With HISS+SOC, we obtain for the As₂La(001) surface (P2₁/c) (5.1 Å film) a calculated VBM–CBM gap of 0.59 eV. With HSE03+SOC, we obtain for the BaIn₂Ir(001) surface (Cmcm) (8.1 Å film) (remark: doubtful: it includes the strain energy of another functional's geometry) a surface energy of 0.77 J/m2. Calculations on a silicon dopant on a gallium site (SiGa) in Ba₂GaPt₃ (Pmm2) (1 in 4) with r2SCAN yield a length of lattice vector a of 4.268 Å, a unit cell dimension b of 4.633 Å, a c of 7.903 Å, an average bond length at the dopant site (3 nearest neighbors) of 2.320 Å and a volumetric strain based on volume per atom of -0.552 %. Calculations on the AuSi₂Y₂(100) surface (P4/mbm) (13.6 Å film) with BLYP yield a work function φ of 2.79 eV.